{"compound": "Rb2GeBr3Cl2I", "space_group": "No. 8", "system": "Cm order with 50% unlike pairs", "method": "PBE0", "remark": "doubtful: it includes the strain energy of another functional's geometry", "energy relative to the Cm ordering with 60% unlike pairs [meV/atom]": 1.458}
{"compound": "MgCdZnSe3", "space_group": "No. 44", "method": "M06-SX", "computed lowest direct bandgap [eV]": 2.507}
{"compound": "Rh2CoPb", "space_group": "I4/mmm", "system": "+4.5% shear strain between [001] and [100]", "method": "PBEsol", "total magnetic moment per atom [μ_B/atom]": 0.56}
{"compound": "VPt3Se6Te2", "space_group": "P3m1", "system": "+1% uniaxial strain along [11-20]", "method": "SCAN+rVV10", "computed Eg [eV]": 0.00}